Computed values

GGA-PBEsol predicts that CoNiSi₄ in #166 ((0001) plane strained biaxially by +3%) has an average volume per atom of 13.2 Å3/atom.